{"formula": "InAlSc₂N₄", "sg": "Pmm2, orthorhombic", "xc": "PET-OMat-S+D3(BJ) (machine-learned potential)", "remark": "doubtful: the cell and its end members may not have kept one structure", "mixing enthalpy with respect to Pmmn ScInN₂ and Pmmn ScAlN₂ [meV per atom]": 65.94}